Computed values

trigonal Hf2SnS2Se4 (P3m1, No. 156), +1% uniaxial strain along [11-20] | HSE06+D3(BJ) (remark: without LO-TO splitting) | highest phonon wavenumber at q = 0 (without LO–TO splitting) 343 cm^-1
rhombohedral LaCoH6 (R-3m, No. 166) | GGA-PBEsol (remark: without LO-TO splitting) | highest phonon wavenumber at q = 0 (without LO–TO splitting) 1925 cm^-1
PdAl (P213), -1% biaxial strain in the (001) plane | PET-MAD-S 1.6 (machine-learned potential) (remark: without LO-TO splitting) | highest phonon wavenumber at q = 0 (without LO–TO splitting) 334 cm^-1
orthorhombic Hf2NbN (Cmmm, No. 65) | HSE06 hybrid DFT (remark: without LO-TO splitting) | highest phonon wavenumber at q = 0 (without LO–TO splitting) 668 cm^-1